Calculated properties

Task: estimate the r2SCAN+rVV10 result for barium ytterbium indium sulfide (Ba3YbInS6) (#167).
Answer: electrons per atom (filled shells, Ba 5p) 6.0, band centre from the valence band top (filled shells, Ba 5p) -11.81 eV, electrons per atom (filled shells, Yb 5d) 2.0, electrons per atom (filled shells, Yb 4f) 13.3, band centre from the valence band top (filled shells, Yb 4f) -1.62 eV and electrons per atom (filled shells, In 5s) 0.8

Task: estimate the r2SCAN+U+rVV10 result for Ti2I3Br (Pmn21).
Answer: electron mass within layers 3.1 m_e, electron density of states mass 4.3 m_e, effective density of conduction states at 300 K 2.2e+20 per cm³, distance to the next conduction band of its spin 0.01 eV, hole mass 7.7 m_e and hole mass within layers 5.2 m_e

Task: estimate the hybrid DFT (HSE06) result for Fe2(SO4)3 (P21/c).
Answer: theoretical band gap 3.67 eV

Q: What does r2SCAN+rVV10 give for the 121Sb Mössbauer spectrum of Sr2SbI (#166)?
A: The isomer shift against InSb (Sb) is 1.54 mm/s, the quadrupole coupling (Sb) is -2.51 mm/s, the field gradient Vzz (Sb) is 5.72 ×10²¹ V/m² and the field gradient's asymmetry (Sb) is 0.00.

Q: What does hybrid DFT (HSE06) give for sodium manganese vanadium chloride (NaMnVCl6) (#163)?
A: The sizes of the largest moments within atomic spheres (Mn) is 4.51 μB and the sizes of the largest moments within atomic spheres (V) is 1.77 μB.

Q: What does r2SCAN+U give for chromium titanium oxide (CrTi2O5) (#2)?
A: The hole mass (at 20° from the normal to the bc plane) is 3.6 m_e, the hole mass (at 25° from c) is 5.8 m_e and the hole mass (at 34° from the normal to the ac plane) is 46 m_e.

Q: What does DFT (r2SCAN) give for hafnium zirconium indium boride (Hf2ZrInB) (#123)?
A: The colour CIELAB (L*) is 75, the colour CIELAB (a*) is 3, the colour CIELAB (b*) is -10 and the colour CIELAB (C*) is 10.

Q: What does DFT (r2SCAN) give for magnesium manganese boride (Mg2MnB6) (#55)?
A: The bulk modulus is 178 GPa.

Q: What does DFT (r2SCAN) give for intermetallic BaPdPt2 (#166)?
A: The electrons per atom (filled shells, Ba 5p) is 6.0, the band centre from the Fermi level (filled shells, Ba 5p) is -13.08 eV, the electrons per atom (filled shells, Pd 4d) is 9.4, the band centre from the Fermi level (filled shells, Pd 4d) is -2.49 eV, the electrons per atom (filled shells, Pt 5d) is 9.1 and the band centre from the Fermi level (filled shells, Pt 5d) is -2.84 eV.

Task: estimate the r2SCAN+rVV10 result for CsK5I6 (C2/m).
Answer: mean Bader basin volume (Cs) 40.1 Å³, mean Bader basin volume (K) 23.4 Å³ and mean Bader basin volume (I) 63.6 Å³

Q: What does DFT (r2SCAN) give for intermetallic YSc2Mg9 (#166)?
A: The nearest neighbours (Mg–Mg) is 2.89 Å, the nearest neighbours (Sc–Mg) is 3.37 Å and the nearest neighbours (Y–Mg) is 3.41 Å.

Task: estimate the DFT (r2SCAN) result for Ti5Sb3Se (#193).
Answer: volume 18.4 Å³/atom

Q: What does DFT (r2SCAN) give for cubic Laves phase YAl2?
A: The absorption of a small sphere in water (400 to 700 nm) is 13 μm²/μm³ and the absorption of a small sphere in water (700 to 1350 nm) is 4.0 μm²/μm³.

Task: estimate the r2SCAN+rVV10 result for potassium cerium bromide (KCeBr5) (#15).
Answer: nearest neighbours (Ce–Br) 2.71 Å and nearest neighbours (K–Br) 3.28 Å

Task: estimate the r2SCAN+U result for ordered Sr0.5Ca3.5Mn3TiO10 (#1).
Answer: magnetic moment 0.44 μB/atom

Task: estimate the DFT (r2SCAN) result for SrLaGe2 (Pmc21).
Answer: resistivity times mean free path along worst axis 55.6 ×10⁻¹⁶ Ω m² and spin polarisation of current 49 %

Q: What does DFT (r2SCAN) give for scandium niobium germanide (ScNb2Ge2) (#127)?
A: The electrons per atom (filled shells, Ge 4p) is 2.9 and the band centre from the Fermi level (filled shells, Ge 4p) is -3.40 eV.

Task: estimate the r2SCAN+rVV10 result for IrSeI (#12).
Answer: energy above hull 65 meV/atom, cohesive energy 4.15 eV/atom, density 8.72 g/cm³ and formation energy with spin-orbit coupling -0.208 eV/atom

Q: What does DFT (r2SCAN) give for lanthanum iron boride (La3Fe7B2) (#166)?
A: The electrons per atom (filled shells, B 2p) is 2.8 and the band centre from the Fermi level (filled shells, B 2p) is -3.33 eV.

Q: What does hybrid DFT (HSE06) give for CuPdTe2 (C2/m)?
A: The theoretical band gap with spin-orbit coupling is 0.00 eV.

Task: estimate the DFT (r2SCAN) result for lithium yttrium neptunium oxide (Li2YNpO6) (#148).
Answer: energy above hull 62 meV/atom, cohesive energy 5.74 eV/atom, density 5.79 g/cm³ and formation energy with spin-orbit coupling -2.915 eV/atom

Task: estimate the DFT (r2SCAN) result for intermetallic La3Cu11 (#71).
Answer: plasma frequency 3.36 eV, rms Fermi velocity 4.33 ×10⁵ m/s, resistivity times mean free path 20.7 ×10⁻¹⁶ Ω m², lowest plasma frequency 2.55 eV, highest plasma frequency 4.34 eV and resistivity times mean free path along best axis 13.1 ×10⁻¹⁶ Ω m²

Task: estimate the r2SCAN+SOC result for hydrazine borane (BN2H7).
Answer: valence spin splitting 0.00 meV, valence spin splitting coefficient α 0.00 eV Å, conduction spin splitting 0.00 meV and conduction spin splitting coefficient α 0.00 eV Å

Q: What does DFT (r2SCAN) give for intermetallic Sc4Ni2Sn5 (#10)?
A: The width of hyperbolic range is 0.00 eV and the mean interband ε2 from 800 to 2500 nm is 41.

Task: estimate the DFT (r2SCAN) result for intermetallic LaSc3Al8 (#156).
Answer: electrons per atom (filled shells, Al 3p) 2.3 and band centre from the Fermi level (filled shells, Al 3p) -3.27 eV

Q: What does r2SCAN+rVV10 give for barium bismuth nitride (Ba3BiN) (#221)?
A: The nearest neighbours (Ba–N) is 2.76 Å and the nearest neighbours (Ba–Bi) is 3.90 Å.

Q: What does DFT (r2SCAN) give for zinc-blende GeSi (F-43m)?
A: The mean Bader basin volume (Ge) is 23.4 Å³ and the mean Bader basin volume (Si) is 19.2 Å³.

Q: What does r2SCAN+U shifted to the HSE06 gap give for GeMoO4 (#109)?
A: The refractive index at 589 nm (across c) is 2.01 and the refractive index at 589 nm (along c) is 1.92.

Task: estimate the DFT (r2SCAN) result for vanadium manganese silicide (VMnSi) (#189).
Answer: quadrupole coupling size (Mn) 9.29 MHz and highest NQR line (Mn) 2.57 MHz

Task: estimate the DFT (r2SCAN) result for cobalt chromium sulfide (CoCrS3) (#11).
Answer: electrons per atom (filled shells, Co 3d) 7.7, band centre from the valence band top (filled shells, Co 3d) -2.07 eV, electrons per atom (filled shells, Cr 3d) 4.8, band centre from the valence band top (filled shells, Cr 3d) -2.32 eV, electrons per atom (filled shells, S 3p) 4.6 and band centre from the valence band top (filled shells, S 3p) -3.67 eV

Q: What does DFT (r2SCAN) give for Zn2Pt3O8 (C2/m)?
A: The field gradient Vzz (Zn) is 1.39 ×10²¹ V/m², the field gradient's asymmetry (Zn) is 0.17, the quadrupole coupling size (Zn) is 4.11 MHz and the highest NQR line (Zn) is 1.23 MHz.

Q: What does DFT (r2SCAN) give for BaRhPdAl5 (Imm2)?
A: The colour CIELAB (L*) is 77, the colour CIELAB (a*) is 4, the colour CIELAB (b*) is 5 and the colour CIELAB (C*) is 6.